We ran HSE06 on r2SCAN geometries on an H atom (of a hydroxyl; nearest O at 0.969 and 2.69 Å; its O has Ga at 1.96 Å (which has 4 O), In at 2.23 Å (5 O), Zn at 2.25 Å (4 O)) at interstitial H (charge -1; as a hydroxyl; nearest metals Ga at 2.4 Å, Zn at 2.6 Å, In at 2.6 Å, Ga at 3.0 Å and Ga at 3.1 Å) in low-density a-InGaZnO4 (ρ = 4.75 g/cm³) (remark: such values missed their lab check, which had only other elements; a learned potential made the glass; metals trap two of the electrons, and in HSE06 such forms are almost never as stable as charge +1; includes a lasting rearrangement of the glass) and found that its ²H NMR quadrupolar coupling parameter C_Q is 0.294 MHz and its EFG tensor asymmetry is 0.07.
We ran rev-vdW-DF2//r2SCAN+rVV10 on the reaction O-H* + CoCp(CO)2 → O-Co(CO)2* + CpH (CoCp(CO)2 = dicarbonyl(cyclopentadienyl)cobalt) at a full inhibitor layer of bis(dimethylamino)dimethylsilane (bound by SiMe2(NMe2)2 + H* → SiC4H12N* + C2H7N; 0.7 per nm²) on model SiOCH: methylated a-SiO2, 2.8 Si-CH3 nm⁻², 1.4 OH nm⁻² (slab cell with a surface area of 1.45 nm²) (remark: not checked against measurements; one patch of a glass that a learned potential made; the slab may have a lower form) and found that its saddle-point energy relative to the isolated reactants is 1.51 eV, its transition-state energy relative to the adsorbed state is 2.02 eV, its inhibitor-induced shift in transition-state energy (inhibited minus uninhibited surface, each at its best site) is 0.39 eV, its ΔE_r for forming the adsorbed products from the non-interacting reactants is 1.08 eV and its reaction energy from the separated reactants to the separated products is 2.06 eV.
When SiH3N(CH3)2* on TiSi2(131) (C54 phase, Si/Ti termination, cell with a < b < c) is calculated with r2SCAN+rVV10//rev-vdW-DF2 (remark: the same calculation in rev-vdW-DF2 missed its lab check on binding energies; some starts fell apart, so it may be short-lived), the adsorption Gibbs free energy ΔG_ads(T, p) at T = 200 °C and p = 10 Pa, harmonic approximation is -0.56 eV, the adsorption Gibbs free energy ΔG_ads(T, p) at T = 300 °C and p = 10 Pa, harmonic approximation is -0.27 eV and the adsorption Gibbs free energy ΔG_ads(T, p) at T = 400 °C and p = 10 Pa, harmonic approximation is 0.01 eV.
We ran transition-state theory on optB88-vdW//r2SCAN+rVV10 on the reaction MoOCl3* + H2 → MoHOCl2* + HCl on amorphous Al2O3 with 7.2 OH per nm², carrying the product of O-H* + MoOCl4 → O-MoOCl3* + HCl (1.11 nm² surface unit cell, gas-phase pressure of 10 Pa) (remark: not checked against measurements; one patch of a glass that a learned potential made; the slab has a lower form) and found that its Arrhenius E_a of the reaction from the adsorbed state at 250 °C is 1.07 eV, its log10 of the first-order rate constant for reaction of the adsorbed species, in s⁻¹, at 250 °C is 0.8, its log k_b (base 10, backward reaction, s⁻¹) at 250 °C is 10.2, its E_a,des of the gaseous product at 250 °C (Arrhenius) is 0.35 eV, its lg(k_des/s⁻¹) for gaseous product desorption, T = 250 °C is 12.1 and its log10 of the fraction of impinging molecules that react at 250 °C is -12.5.
We ran TASK on r2SCAN+rVV10 geometries on 2H-stacked MoTe2 (P63/mmc) in which rhenium substitutes for 4.17% of the molybdenum atoms (impurity density 5.4×10²⁰ cm⁻³) (bulk layered crystal, periodic array of neutral dopants, at the undoped r2SCAN+rVV10 lattice, site symmetry mm2, no spin-orbit coupling) (remark: not checked against measurements; another form is close in energy, and other methods may prefer it) and found that its doping-induced shift ΔE of the lowest sublevel of the split CB edge for minority-spin electrons is -0.019 eV, its minority-spin spectral weight of the lowest CBM sublevel is 79 %, its doping-induced shift of the second-lowest level of the split conduction band edge (minority spin) is 0.059 eV and its spectral weight of the second-lowest-energy component of the split conduction band minimum in the minority-spin channel is 18 %.
When NH2 adsorbed on the (111) face of iridium with an existing adlayer of 1.9 EtCp/nm² (lateral cell area: 1.61 nm²) is calculated with optB88-vdW//rev-vdW-DF2 (remark: the same calculation in rev-vdW-DF2 missed its lab check on clean surfaces), the E_f (vs. NH3(g), H2(g)) is -0.19 eV.
We ran r2SCAN+rVV10 on hexafluorobutadiene adsorbed on amorphous Si3N4 with 4.3 NH2 and 4.3 NH per nm² (coverage 0.86 per nm², intact) (remark: one small patch, and a learned potential made the glass; the surface is metastable, as it has a lower form; at best metastable, as a reacted form is lower in r2SCAN+rVV10) and found that its deformation energy of the substrate is 0.02 eV, its ΔE_def of the adsorbate is 0.01 eV, its interaction energy of the deformed adsorbate and surface is -0.61 eV and its adsorption energy contribution from nonlocal vdW correlation is -0.37 eV.
We ran r2SCAN+rVV10 on a wurtzite AlN(0001) film sandwiched between Al-terminated CoAl(001) electrodes under short-circuit conditions (film thickness 8 cation planes, CsCl-type CoAl electrodes strained to the film, sharp interfaces, single domain, plane index increasing in the direction of P) (remark: not checked against measurements) and found that its local density of states at the Fermi energy in cation plane 1 is 0.0015 per eV per cation, its local density of states at the Fermi energy in cation plane 2 is 0.00014 per eV per cation, its local density of states at the Fermi energy in cation plane 3 is 1.5e-05 per eV per cation, its local density of states at the Fermi energy in cation plane 4 is 3.1e-06 per eV per cation, its local density of states at the Fermi energy in cation plane 5 is 3.3e-05 per eV per cation and its local density of states at the Fermi energy in cation plane 6 is 0.00024 per eV per cation.
When Ru(acac)3 adsorbed on the Ru(10-11) surface (acac: acetylacetonate) is calculated with detailed balance with unit sticking on optB88-vdW//rev-vdW-DF2 (remark: the same calculation in rev-vdW-DF2 missed its lab check on binding energies; close to its periodic image, so may depend on the cell's size), the log10 of the desorption rate constant in s⁻¹ at 200 °C is -33.7, the log10 of the desorption rate constant in s⁻¹ at 300 °C is -23.6 and the log10 of the desorption rate constant in s⁻¹ at 400 °C is -16.5.
When Si2H6 adsorbed on fluorinated monoclinic HfO2(001), with 7.6 bridging F per nm² (coverage 0.95 per nm², intact) is calculated with r2SCAN+rVV10 (remark: one of several forms of this termination; the surface is metastable, as it has a lower form), the ΔE_vac on adsorption is -0.31 eV.
When a shorted MIM capacitor with a wurtzite Al0.67Sc0.33N(0001) dielectric and Al(111) electrodes (8 cation planes thick, ordered alloy with zigzag chains of the rarer cation, fcc Al strained to fit the film, abrupt single-domain model, with 1 N removed and 1 O added for each outermost cation at its top interface, polarized away from the top interface) is calculated with r2SCAN+rVV10 (remark: not checked against measurements), the out-of-plane internal field E_int in the film (positive if parallel to the polarization) is 3.0 MV/cm.
We ran DFT (PBEsol) on charge-compensated Al/Ce co-doped polar orthorhombic Hf0.5Zr0.5O2 (Pca2_1) with Al on 6.25% and Ce on 3.12% of cation sites and vacancies on 1.56% of O sites (stress-free, single Zr15Hf14Al2CeO63 special quasirandom structure, collective polarization reversal through the Pbcm intermediate with oxygen crossing the cation planes) (remark: the same calculation in r2SCAN+rVV10 missed its lab check; real films switch at far lower fields) and found that its intrinsic switching field from the maximum slope of the energy path, forward is 14.7 MV/cm and its intrinsic switching field from the maximum slope of the energy path, backward is 15.0 MV/cm.
When an interstitial K atom in a-SiO2 with an OH:Si ratio of 1:6 (charge: +1, configurational average over supercells) is calculated with DFT (r2SCAN) (remark: the glass is a bond-switching model), the Bader charge of K at the start of migration is 0.91 e, the total spin moment at the initial state (IS) of the hop is 0 Bohr magnetons, the nearest-neighbor distance of K in the initial state of migration is 2.69 angstrom and the strain energy of the amorphous host at the initial state of the hop is 0.36 eV.
We ran harmonic transition-state theory on rev-vdW-DF2 on Al(N(CH3)2)2 + IrCl(CO)3 → Al(N(CH3)2)2Cl + Ir(CO)3 (all species adsorbed, IrAl(110), Al/Ir termination) (remark: this method missed its lab check on barriers; a lower path, on which other bonds change too, may exist; only an estimate, as no saddle converged) and found that its lg(k_f/s⁻¹) at 200 °C, site-normalised, unit coverages is 8.6, its lg(k_f/s⁻¹) at 300 °C, site-normalised, unit coverages is 9.6, its lg(k_f/s⁻¹) at 400 °C, site-normalised, unit coverages is 10.2 and its common logarithm of the rate constant of the back reaction in s⁻¹ per site, at 300 °C and unit coverages is 2.2.
We ran HSE06-D3(BJ)//r2SCAN+rVV10 on the reaction O-H* + SnCl4 → O-SnCl3* + HCl (first ligand exchange) on hydroxylated β-Ga2O3(010), with 5.8 terminal OH and 5.8 bridging OH per nm² (1.37 nm² cell) (remark: not checked against measurements) and found that its binding energy before reaction (negative if bound) is -1.88 eV, its reaction energy from separated reactants to separated products is -0.46 eV, its ΔE_rxn from the separated reactants to the separated products, at the most favourable site found is -1.25 eV, its E_rxn with the gaseous product still adsorbed, relative to the separated reactants is -0.63 eV and its E_des (product) is 0.17 eV.
We ran DFT (PBEsol) on the Σ5 (210)[001] symmetric tilt GB in CsCl-type NiAl with Ni on Al sites (segregant areal density 1.36 nm^-2) (remark: not checked against measurements) and found that its segregation energy at the most favourable site relative to the corresponding bulk NiAl site, negative if bound is -0.27 eV.
When a Mo atom (in Cl3Mo; bonded to 3 Cl, and to 7 Al of the surface) of the adsorbed product of the step MoCl4* → MoCl3* + Cl* (earlier: MoCl5 dissociates at its bond to Cl) on bare Al(111) (coverage 0.91 per nm²) is calculated with PBEsol ΔSCF on r2SCAN+rVV10 geometries (remark: its lab check passed, but had no case like this; its calibration, in a metal, may not carry over; the product may have lower forms; less sure for a transition metal in a compound), the Fermi-referenced Mo 3d5/2 XPS binding energy calibrated to a single measured peak is 227.33 eV.
When the gas-phase reaction Pt(CO)3(PMe3) → Pt(CO)2(PMe3) + CO is calculated with a collision-limit estimate on CCSD(T)//PBE0-D3(BJ) (remark: not checked against measurements), the maximum possible log10 k∞ at 200 °C, k∞ in s⁻¹ is 12.3.
We ran transition-state theory on ωB97M-V//r2SCAN+rVV10 on the reaction O-H* + HfCpCl3 → O-HfCl3* + CpH (HfCpCl3 = trichloro(cyclopentadienyl)hafnium) on amorphous Ta2O5 with 4.7 OH per nm² (1.27 nm² cell, gas at 10 Pa) (remark: r2SCAN+rVV10 missed its lab check on sticking probabilities; includes a surface proton's move; one patch of a glass that a learned potential made; other bonds change too; the slab has a lower form; with estimated vibrations) and found that its common logarithm of the net per-site reaction rate in s⁻¹ at 150 °C, competition from other reactions ignored is -4.8, its common logarithm of the net per-site reaction rate in s⁻¹ at 250 °C, competition from other reactions ignored is -1.5, its common logarithm of the net per-site reaction rate in s⁻¹ at 350 °C, competition from other reactions ignored is 0.7 and its common logarithm of the net per-site reaction rate in s⁻¹ at 450 °C, competition from other reactions ignored is 1.1.
When a free-standing 0.23 nm thick (110) film of Nb in Im-3m (1 atomic layer) is calculated with PBEsol on rescaled r2SCAN geometries (remark: this method missed its lab check on elements' work functions), the work function Φ is 4.74 eV.
When a nearest-neighbor H_i–Va_Si pair in 4H-SiC (4H polytype, charge 0, spin 3/2, on the hexagonal site of Si, about C3v symmetry, nucleus: Si with 4 C at 1.84 to 1.89 Å, 1.84 Å from the atom with the most spin, mean of 6 alike) is calculated with r2SCAN on HSE06 geometries (remark: a state with opposed spins is lower; not HSE06's ground state; the isotropic part lacks core polarization), the Si-29 contact hyperfine constant is 10.9 MHz and the ²⁹Si dipolar hyperfine coupling T (A∥ = a_iso + 2T) is 0.15 MHz.
We ran r2SCAN+rVV10 on thiophene adsorbed on bare W(110) (1.13 nm² cell) and found that its d_min(C_molecule–W_surface) is 2.17 angstrom, its d_min(S_molecule–W_surface) is 2.47 angstrom, its maximum C-C bond elongation in the molecule upon adsorption is 8 % and its net molecular charge in the adsorbed state (Bader partitioning) is -1.09 e.
We ran HSE06 on r2SCAN geometries on an In atom (bonded to 5 O at 2.07 to 2.37 Å) in amorphous In-Ga oxide (In:Ga = 1:5) (defect-free, quenched sample 1) (remark: such values missed their lab check, which had only other elements; a learned potential made the glass) and found that its ¹¹⁵In quadrupolar coupling constant C_Q is 413 MHz.
We ran DFT (r2SCAN) on Mo at the coincidence interface of Rh(111) with β-Si3N4(0001) (substituting on the most open Rh site, one solute atom per 1.56 nm², matched at 25:3 surface cells, rotated by 30°, Si3N4 strained by 2% and 2%) (remark: not checked against measurements; an idealized interface, with no sites tried inside the Si3N4) and found that its E_seg relative to a substitutional site in bulk Rh (negative if bound) is 0.40 eV.